First-principles data

At the r2SCAN level, NbLiO3 [R3c, #161] (LiNbO3 structure, (11-20) biaxial tension, equal in-plane strains, zero out-of-plane normal stress) (remark: past the first instability in r2SCAN) shows a strain along the plane normal under 16% biaxial strain of -7.7 %. According to rev-vdW-DF2, the reaction Ti(CH3CH(CH3)O)2* + H* → Ti(CH3CH(CH3)O)* + CH3CH(CH3)OH* on Si/Ti-terminated Ti5Si3(0001) (remark: the program warned about an electronic state) has a Ti-O bond length in the transition state (breaking bond) of 3.33 Å, a TS O···H distance (bond formation) of 1.25 Å, a transition-state imaginary-mode wavenumber with immobile slab atoms, sign dropped of 1275 1/cm, a net Bader charge on the adsorbate in the activated complex of 0.04 e and a ZPE correction to E_a,fwd of -0.08 eV. At the r2SCAN level, an O atom (bonded to 4 In; 3.96 Å from the defect) at an O vacancy (charge +2; the missing O was bonded to 2 In and 2 Zn; nearest metals Zn at 1.8 Å, In at 2.3 Å, In at 2.3 Å, Zn at 2.8 Å and Ga at 3.3 Å) in amorphous mixed oxide of indium, gallium and zinc in the atomic proportions 1:1:2 (remark: such values missed their lab check; a learned potential made the glass) shows an electric quadrupole coupling constant C_Q of the O-17 nucleus of 1.03 MHz and an EFG tensor asymmetry of 0.31. According to PBEsol with spin–orbit coupling + Landauer transport, silicon as an impurity at the Σ = 11 (113) symmetrical tilt boundary about [1-10] in b.c.c. tungsten (on W sites, solute coverage 3.0 atoms/nm²) (remark: the same calculation in r2SCAN missed its lab check on pure metals' clean boundaries; the functionals differ widely on the added resistance; may not be converged) has a segregation-induced change in GB specific resistance of 0.25 fΩ m², an AR of 1.78 fΩ m², an average reflection probability R of 58.7 % and an area-normalised Landauer conductance, G/A of 0.3305 ×10¹⁵ S/m². At the PBEsol ΔSCF on r2SCAN+rVV10 geometries level, a C atom (in C12H31MoN4; bonded to N and 3 C; one of 2 alike) of reacted Mo(NtBu)2(NMe2)2 (turned into C12H31MoN4 (with H from the slab, on O)) on non-crystalline Al2O3 carrying 7.2 OH per nm² of surface (θ = 0.45 nm⁻²) (remark: not checked against measurements; one small patch, and a learned potential made the glass; the surface is metastable, as it has a lower form; other products may be lower) shows a core-level C 1s binding-energy shift (relative to C bonded to N and 3 C in gaseous Mo(NtBu)2(NMe2)2) of 0.44 eV. According to HSE06, the oxygen vacancy with an added fluorine atom near the interface of amorphous Al2O3 deposited on β-Ga2O3(-201) (1.0 angstroms inside the Al2O3 (amorphous) from interface 2) (remark: one site in one model; shallow levels aren't counted) has a stable charge across the gap of β-Ga2O3 of 1 e. According to DD-RSH-CAM, the Si_i defect in stibnite (Sb2S3) (remark: a further charge may be stable; a lower state may be missing; this method missed its lab check) has a maximum stable charge state of 4 e and a lowest value of q among the stable charge states of 0.00 e. According to PBEsol + Kubo-Greenwood, a random distribution of Ir on the Cu sublattice of Cu [Fm-3m, #225] (concentration of 12.0 per 100 host sites, no thermal vibrations, isotropic average) has a ρ_res of 69.4 μΩ cm and a residual resistivity per unit defect concentration of 5.8 μΩ cm per % of sites. At the r2SCAN on HSE06 geometries level, a vanadium interstitial defect complexed with a substitutional Au atom in Si (q = +1, S = 1/2, approximately C_2v symmetry) (remark: the ground state is unsure; may be spin-contaminated) shows a total spin-up minus spin-down population of the Au atoms of -0.24 electrons, a total spin-up minus spin-down population of the Si atoms of -0.71 electrons and a total spin-up minus spin-down population of the V atoms of 1.95 electrons. According to DD-PBE0 on HSE06 geometries, the (W_In + Li_Zn) complex in ZnGaInO4 [P2/m, #10] (Ga and Zn ordered in rows, charge 0, spin 1, on the In site with 6 O at a mean 2.19 Å, about C1 symmetry, nucleus: In with 6 O at 2.14 to 2.24 Å, 3.35 Å from the atom with the most spin) (remark: sensitive to the k-mesh; the isotropic part lacks core polarization) has a Fermi contact hyperfine parameter a of ¹¹⁵In of 231 MHz and an anisotropic ¹¹⁵In hyperfine interaction constant b (A∥ = a + 2b) of 2.49 MHz. According to LDA, an AlGaS2Se monolayer of the α-In2Se3 structure type, stacked S-Al-Se-Ga-S upward from the bottom (polarization-flipped form with the fourfold metal on top, at the lattice of the polar form with the fourfold metal at the bottom) (remark: not checked against measurements) has a total energy referenced to the polar state of -404.10 meV per 5-atom cell and a vacuum-to-vacuum electrostatic potential step (top minus bottom) of 1.729 V. At the LAK on r2SCAN geometries level, an O atom (bonded to 1 In and 2 Ga at 1.85 to 2.19 Å) in amorphous mixed oxide of indium, gallium and zinc in the atomic proportions 1:4:1 (defect-free, melt-quenched sample 6) (remark: such values missed their lab check; a learned potential made the glass) shows an electric quadrupole coupling constant C_Q of the O-17 nucleus of 4.78 MHz. According to BEEF-vdW on rescaled rev-vdW-DF2 geometries, subsurface F_i beneath Si/Ti-terminated TiSi(210) (axes b < c < a, the most weakly bound atom of an adsorbed layer of 10.3 F atoms/nm² (10 per cell), with the others left on the surface, most stable site 2.15 to 4.3 Å deep) (remark: the same calculation in rev-vdW-DF2 missed its lab check on pure metals; reference state: metastable, as a structure with a displaced host atom lies lower) has a ΔE relative to on-surface F of 2.51 eV. According to DD-PBE0 on HSE06 geometries, the (Cu_i + Hf_Si) complex in α-quartz SiO2 [P3_221, #154] (charge 0, spin 1/2, about C1 symmetry, nucleus: Cu with 2 O at 2.14 to 2.17 Å and 1 Hf at 2.61 Å, part of the defect and with the most spin) (remark: this charge is never the stable one) has a N↑ − N↓ in the atom's Voronoi cell of 0.446 electrons. According to r2SCAN, the C_O defect in MgO (spin-polarized, total moment 2 μB at charge state +2 and 3 μB at charge state +1) (remark: one charge is never the lowest (negative U); this method missed its lab check) has a (+2/+1) CTL above the VBM of 0.14 eV and a (+2/+1) CTL below the CBM of 5.56 eV. At the CCSD(T)//ωB97X-D3(BJ) level, gaseous Ta(OMe)3 (name: trimethoxotantalum) (remark: not checked against measurements; the ion is at best metastable) shows an AEA of -0.36 eV and a vertical detachment energy of the anion of 0.55 eV. According to PBEsol, RuSi [Pm-3m, #221] (under (110)[1-11] shear, all other stress components relaxed) has a τ_true(γ = 1.4%) of 1.80 GPa, a τ_true(γ = 3.5%) of 4.69 GPa, a τ_true(γ = 7%) of 9.61 GPa and a τ_true(γ = 10.5%) of 13.9 GPa. At the HSE06 on r2SCAN geometries level, an O atom (bonded to 2 In and 2 Ga; 3.87 Å from the defect) at interstitial H (charge +1; as a hydroxyl; nearest metals Ga at 2.4 Å, In at 2.5 Å, In at 2.8 Å, In at 2.9 Å and In at 3.0 Å) in amorphous mixed oxide of indium, gallium and zinc in the atomic proportions 3:2:1 (remark: such values missed their lab check; a learned potential made the glass; the sign means little, as η is near 1) shows an electric quadrupole coupling constant C_Q of the O-17 nucleus of -3.38 MHz. At the HISS level, interstitial O in cubic Y2O3 [Ia-3] (net spin 1 μB at charge -1 and 0 μB at charge -2) (remark: one charge is never the lowest (negative U); such values missed their lab check) shows a full width at half maximum of the emission band at 0 K for electron capture at charge -1 of 0.64 eV. At the rev-vdW-DF2 level, an ordered monolayer of the carboxylic acid C12H25NO2 (R-COOH → RCOO* + ½ H2, R = 11-aminoundecyl) on Ir(111) (clean surface) (1-molecule cell, 5.24 molecules/nm²) (remark: not checked against measurements; a thicker slab probably binds a little more strongly) shows a reaction energy per molecule relative to the uncoated surface and gas-phase molecules (negative = favorable) of -1.62 eV and a SAM formation energy per area vs the unfunctionalized surface and gas-phase precursor (favorable when negative) of -8.5 eV/nm². According to r2SCAN, Hf solute atom in the [001]-tilt Σ5 (210) symmetric grain boundary of bcc Mo (solute coverage of one atom per 0.89 nm²) (remark: this method missed its lab check) has a ΔE_seg for the most stable segregation site, bulk Mo substitutional reference (negative = attractive) of -0.57 eV. At the DD-PBE0 on HSE06 geometries level, the (Li_i + Lu_Hf) complex in monoclinic HfO2 (charge +1, spin 1/2, about C1 symmetry, nucleus: Li with 5 O at 1.80 to 2.31 Å, 2 Hf at 2.48 to 2.75 Å and 1 Lu at 2.60 Å, part of the defect, 3.43 Å from the atom with the most spin) shows an isotropic HFCC of ⁷Li of -0.43 MHz, a ⁷Li dipolar hyperfine coupling T (A∥ = a_iso + 2T) of 0.59 MHz, a C_Q(⁷Li) of 0.29 MHz and a N↑ − N↓ in the atom's Voronoi cell of 0.000 electrons. According to HSE06 on r2SCAN+rVV10 geometries, an α-In2Se3-type monolayer of Ga2SSe2 (S-Ga-Se-Ga-Se from the bottom) (the polar form is the one with its fourfold metal below, in a form with sixfold metals and the middle anion centred (AbCaB), on the polar form's lattice) (remark: not checked against measurements) has a total energy referenced to the polar state of 451.21 meV per 5-atom cell. According to r2SCAN + transition-state theory with a kT/h prefactor, an O vacancy near the interface of SiO2 on the polar faces of 4H-SiC (model 3) (0.6 Å into the amorphous SiO2 from interface 2, the C face, (000-1), of 4H-SiC against SiO2, total charge +1, reaction: among the atoms of Si-H-C, a step that breaks C-H and Si-H and forms C-Si and O-H) (remark: one path at one site in one model; a more direct path may be much lower; the products have a lower arrangement; not checked against measurements) has a log10(k_rev/s⁻¹) with zero-point energy correction at 125 °C of 1.7 and a log10(k_rev/s⁻¹) with zero-point energy correction at 400 °C of 6.5.